Computed values

Crystal & Space group & Case & Method & Mean width of the phonons, as a share of their frequency, in r2SCAN with dispersion forces at 300 K [%] & Share of the lattice thermal conductivity that is tunnelling between modes at 300 K by the Boltzmann equation in r2SCAN [%] \\
\hline
silicon monotelluride & No. 164 & temperature: 300 & Boltzmann equation in r2SCAN+rVV10 & 4.3 & 3.00 \\